adatom-bearing Ru(0001), reaction Ru(CO)* + CO(g) → Ru(CO)2* at the added Ru atom (originally bonded to 3 Ru), 1.57 nm² cell by rev-vdW-DF2//r2SCAN+rVV10 (remark: not checked against measurements; a state may be metastable; its electronic state is in doubt) -> ΔE_uptake of the ligand -1.75 eV
ScF3(100) at its fivefold site, reaction Sc* + F* + HCOOH(g) → Sc(HCOO)* + HF(g) at a top Sc atom (originally bonded to 5 F), 1.62 nm² cell by rev-vdW-DF2//r2SCAN+rVV10 (remark: not checked against measurements) -> ΔE_uptake of the ligand -0.62 eV